Simulation summary

HISS run on ordered In₀.₆Ga₀.₄As₀.₈Sb₀.₂ (space group R3m, no. 160), at 1.5 GPa finished: mean atomic volume = 26.3 Å³ per atom